First-principles data

crystal  symmetry  functional  remark  result
CoPd4Cu  P4/mmm  r2SCAN meta-GGA  -  ΔH_f -0.05 eV per atom
Ba2Ag3InGe4  P-4m2  r2SCAN meta-GGA  -  intraband plasma frequency 3.87 eV; v_F,rms 6.24 ×10⁵ m/s; bulk resistivity × electron mean free path 21.9 ×10⁻¹⁶ Ω m²; minimum unscreened plasma frequency 2.20 eV; largest principal plasma frequency 4.47 eV; ρλ product along the best axis 16.9 ×10⁻¹⁶ Ω m²
Li2HgSnF8  Cmmm  r2SCAN meta-GGA  -  d_NN(Li–F) 1.95 Å; d_NN(Sn–F) 1.95 Å; d_NN(Hg–F) 2.07 Å
ZrCu2  P6/mmm  r2SCAN meta-GGA  -  nearest-neighbour Cu–Cu distance 2.46 Å; d_NN(Zr–Cu) 2.85 Å
RbFeVSe3  P2_1/m  r2SCAN meta-GGA  -  ΔH_f -0.96 eV per atom
Ca(PF6)F  P-1  r2SCAN meta-GGA  -  C24 2.6 GPa; C25 2.0 GPa; C26 -20.8 GPa; C34 -8.8 GPa; C35 -9.1 GPa; C36 -0.6 GPa
SrTiRh  P4/nmm  r2SCAN meta-GGA  -  intensity reflection coefficient at 450 nm 43 %; intensity reflection coefficient at 550 nm 47 %; intensity reflection coefficient at 633 nm 47 %; intensity reflection coefficient at 650 nm 48 %
RbSrCl3  Pnma  r²SCAN with spin–orbit coupling  -  valence-band spin splitting Δ_v 0.00 meV; linear-in-k valence-band spin-splitting parameter 0.00 eV Å; conduction band spin-splitting energy 0.00 meV; conduction band spin splitting parameter α_c 0.00 eV Å
Ti2Pd9Sb  P4/mmm  r2SCAN meta-GGA  metallic, and in good metals electrons carry most of the heat  Pugh's ratio B/G 2.49; longitudinal sound velocity 5.11 km s⁻¹; shear wave velocity 2.62 km s⁻¹; mean acoustic wave velocity 2.93 km s⁻¹; Debye temp. 352 K; minimum lattice contribution to the thermal conductivity 0.94 W m-1 K-1
Pr2(C2O4)3·6H2O  P-1  HSE06 hybrid DFT  4f levels left out  theoretical smallest direct band-gap energy E_g,dir 5.05 eV
Ca6Sb3As  P21/c  r²SCAN+rVV10  -  d_NN(Ca–As) 2.85 Å; d_NN(Ca–Sb) 3.03 Å
Nb4GeC2Sb  P-6m2  r2SCAN meta-GGA  -  germanium electric field gradient (V_zz) -12.8 ×10²¹ V/m²; EFG asymmetry parameter η at the Ge site 0.00; abs(C_Q) for Ge 60.6 MHz; highest pure quadrupole resonance frequency of germanium 10.1 MHz; carbon electric field gradient (V_zz) 0.08 ×10²¹ V/m²; EFG asymmetry parameter η at the C site 0.00
WNi2Rh  Pmmn  r2SCAN meta-GGA  -  number of electrons in occupied 5d states per W atom 4.9; DOS-weighted average of E − E_F over occupied W 5d states -3.56 eV; number of electrons in occupied 3d states per Ni atom 8.8; DOS-weighted average of E − E_F over occupied Ni 3d states -2.27 eV; number of electrons in occupied 4d states per Rh atom 8.3; DOS-weighted average of E − E_F over occupied Rh 4d states -3.65 eV
PrScGe  I4/mmm  r2SCAN meta-GGA  -  d_NN(Sc–Ge) 2.91 Å; d_NN(Pr–Ge) 3.20 Å
C5H6N10O  P-1  r²SCAN+rVV10  -  compression modulus 21 GPa
Ca2HgOsO6  R3  r²SCAN shifted to the HSE06 gap  -  index of refraction at 589 nm for light polarized perpendicular to the c-axis 1.83; index of refraction for c-polarized light (589 nm) 2.10